Computed values

Lu4IrCuZn2 (R-3m), (10-10) slab, film 5.5 angstroms in thickness by PBEsol -> work function 3.44 eV
HfSiC2 (R3m), In substituting for Si, 1 in 7 by PBEsol0 (remark: doubtful) -> net spin moment of the cell 0.248 μB, largest spin moment on one atom 0.012 μB